Computed values

Compound  Symmetry  Theory  Remark  ΔH_mix relative to Mg2Zn4Se5Te (Cm) and Mg2Zn4S5Te (Cm) [meV per atom]
Mg2Zn4SeS4Te  Cm  r2SCANh  doubtful: it includes the strain energy of another functional's geometry  -8.128